Computed values

Formula; Space group; Theory; Result
SrBi5; Cmmm, #65; r2SCAN+rVV10; "unscreened Drude plasma frequency ħω_p 5.15 eV; minimum unscreened ħω_p over polarizations 4.88 eV; lowest plasmon energy ħω_pl 14.08 eV; LSPR quality factor −ε′/ε″ (λ = 633 nm) 0.56; percentage of solar radiation absorbed by an opaque slab 25 %; fraction of daylight transmitted by a 10-nm-thick film 15 %"
MgAg2Zn9; P6/mmm; r²SCAN; "unscreened Drude plasma frequency ħω_p 7.62 eV; lowest plasmon energy ħω_pl 11.15 eV; LSPR quality factor −ε′/ε″ (λ = 633 nm) 0.80; percentage of solar radiation absorbed by an opaque slab 20 %; fraction of daylight transmitted by a 10-nm-thick film 12 %; width of the energy range where the principal components of Re ε differ in sign 0.00 eV"
Pt3AuZn2; P4/mmm; r²SCAN; "unscreened Drude plasma frequency ħω_p 7.29 eV; minimum unscreened ħω_p over polarizations 7.22 eV; LSPR quality factor −ε′/ε″ (λ = 633 nm) 0.36; percentage of solar radiation absorbed by an opaque slab 32 %; fraction of daylight transmitted by a 10-nm-thick film 25 %; width of the energy range where the principal components of Re ε differ in sign 0.00 eV"
CaSc3Fe; Pm-3m, #221; r²SCAN; "unscreened Drude plasma frequency ħω_p 3.05 eV; lowest plasmon energy ħω_pl 11.78 eV; LSPR quality factor −ε′/ε″ (λ = 633 nm) 0.05; percentage of solar radiation absorbed by an opaque slab 46 %; fraction of daylight transmitted by a 10-nm-thick film 25 %; average interband ε₂ between 800 and 2500 nm 25"